A neutral H vacancy (9-fold site) in BaTiH4 in R-3m (42-atom cell) was studied in GGA-PBEsol, where its near-Fermi-level density of states (DOS, window half-width ≈ 0.4 eV) equals 0.459 states/eV per atom. monoclinic AsSe5Y6 in C2/m was studied in GAM, where its near-Fermi-level density of states (DOS, window half-width ≈ 0.4 eV) equals 0.448 states/eV per atom. Within r2SCAN meta-GGA, trigonal CuInSc in P31m is found to have a lattice parameter along the a axis of 7.365 Å and a cell parameter along the c axis of 3.526 Å. Within r2SCAN meta-GGA, Hf8TeSeS2 in Imm2 is found to have a mean separation ⟨d⟩ between tellurium and its 6 closest neighbors of 2.860 Å. Arsenic substituting for sulfur (As(S)) (site 1 of 3) in beta-In2S3 (1 in 24) was studied in r²SCAN+rVV10 (remark: doubtful), where its total magnetization of the cell equals 0.333 μB and its maximum spin magnetic moment on a single atom equals 0.118 μB. tetragonal CrTa4 in I4/m was studied in rev-vdW-DF2+SOC, where its near-Fermi-level density of states (DOS, window half-width ≈ 0.2 eV) equals 1.146 states/eV per atom. trigonal CaPb2Te3 in P-3m1 was studied in GGA-PBEsol, where its θ_D^el equals 192.9 K. Rh substituting for Ni in Ni2B in I4/mcm (1 in 16) was studied in r2SCAN meta-GGA, where its energy of substitution equals 0.3 eV.